Calculated properties

At the r²SCAN+rVV10 level, β-Si3N4(0001) with 6.0 F and 6.0 NH per nm², after adsorbing 4.0 HF per nm² (1.50 nm² cell) (remark: a rebuilt layer, which a real surface needn't reach) shows a valence band maximum of the slab's upper half relative to vacuum of -6.47 eV and a LUMO level of the upper half of the slab relative to vacuum of -1.24 eV.